Simulation summary

cupric chloride (space group Fm-3m) | PET-OMat-S (machine-learned potential) (remark: doubtful: it includes the strain energy of another functional's geometry) | E_form: -0.20 eV/atom; vs measured: CuCl2 (C2/m): formation enthalpy = -220.1 kJ/mol, or -0.7604 eV/atom (298 K)
In2Te2S, 2D slab | PET-MAD-S 1.6 (machine-learned potential) | E_form: -0.42 eV/atom
intermetallic NiTi2 (space group Fm-3m) | SevenNet-0 (machine-learned potential) | E_form: -0.17 eV/atom; vs measured: NiTi2 (Fd-3m): formation enthalpy = -20 kcal/mol (298 K)
Ga6Al2P7As (space group P3m1) | PBEsol | E_form: -0.42 eV/atom
barium lanthanum niobium oxide (Ba2LaNbO6) (space group C2/m) | PBEsol | E_form: -3.12 eV/atom
GaSBr (space group Pmmn) | rev-vdW-DF2 | E_form: -0.80 eV/atom
Sn2GeSi5 (space group Cm) | PET-MAD-S 1.6 (machine-learned potential) | E_form: 0.13 eV/atom
intermetallic CuIn2 (space group C2/m) | PBE (remark: doubtful: it includes the strain energy of another functional's geometry) | E_form: 0.13 eV/atom
lead silicide (PbSi5) (space group C2/m) | r2SCAN (remark: doubtful: it includes the strain energy of another functional's geometry) | E_form: 0.18 eV/atom
SnSi4Ge11 (space group Pm) | PBE (remark: doubtful: it includes the strain energy of another functional's geometry) | E_form: 0.05 eV/atom
Mn2PI (space group Cm) | SevenNet-0 (machine-learned potential) (remark: doubtful: it relaxed to a cell whose proportions differ from the given one's by over 8%) | E_form: -0.11 eV/atom
intermetallic ThCu2Sn2 (space group P4/nmm) | PBEsol | E_form: -0.39 eV/atom
ZnSnO2 (space group P4mm) | LDA (remark: doubtful: it includes the strain energy of another functional's geometry) | E_form: -1.33 eV/atom
TiSiC2 (space group P6_3mc) | optB88-vdW (remark: doubtful: it includes the strain energy of another functional's geometry) | E_form: -0.22 eV/atom
anatase-type zirconium oxide | PBEsol | E_form: -3.47 eV/atom; vs measured: ZrO2 (phase not stated): formation enthalpy = -1097 kJ/mol (298 K)
layered perovskite Sr2MoO4 (space group I4/mmm) | r2SCAN (remark: doubtful: it includes the strain energy of another functional's geometry) | E_form: -2.72 eV/atom
sodium manganese ruthenium oxide (Na2Mn3RuO8) (space group P6_3mc) | PBE+U | E_form: -1.77 eV/atom
InH2Cl (space group P6/mmm) | PBEsol | E_form: -0.07 eV/atom
sodium lithium telluride (Na2LiTe3) (space group Cmcm) | PET-MAD-S 1.6 (machine-learned potential) | E_form: -0.83 eV/atom
intermetallic RuCo2Pt3Ni2 (space group P4mm) | RPBE | E_form: -0.04 eV/atom
intermetallic Mn2AuZn (space group P4/mmm) | SevenNet-l3i5 (machine-learned potential) (remark: doubtful: it relaxed to a cell whose proportions differ from the given one's by over 8%) | E_form: 0.04 eV/atom
bismuth orthovanadate (space group Cmmm) | LDA | E_form: -1.99 eV/atom
calcium lanthanum tin oxide (CaLaSn2O6) (space group R32) | SevenNet-l3i5 (machine-learned potential) | E_form: -2.25 eV/atom
GaNbO4 (space group Cmmm) | PBE | E_form: -2.37 eV/atom